| Formula | Symmetry | Method | Formation energy [eV per atom] |
|---|---|---|---|
| RuAgZn2 | P4/mmm, no. 123 | MACE-MPA-0 (machine-learned potential) | -0.03 |